Computed values

4H-SiC, point defect Pd_Si, 4H polytype, charge -2, spin 1, on the hexagonal site of Si, about C3v symmetry, nucleus: C with 4 Si at 1.87 to 1.91 Å, 4.8 Å from the atom with the most spin, mean of 3 alike; PBEsol on HSE06 geometries (remark: the ground state is unsure); isotropic ¹³C hyperfine coupling a: 2.58 MHz; axial ¹³C hyperfine coupling b (A∥ = a + 2b): 0.66 MHz; net spin on the atom (in its Voronoi cell): 0.011 electrons
cubic diamond (C), Be_C–O_C center, charge -1, spin 1/2, about Cs symmetry, nucleus: C with 4 C at 1.48 to 1.55 Å, 1.48 Å from the atom with the most spin, mean of 2 alike; HSE06 hybrid DFT; isotropic ¹³C hyperfine coupling a: -28.6 MHz; axial ¹³C hyperfine coupling b (A∥ = a + 2b): 1.04 MHz; net spin on the atom (in its Voronoi cell): -0.004 electrons; net s spin on the atom (in its PAW sphere): -0.005 electrons; net p spin on the atom (in its PAW sphere): -0.018 electrons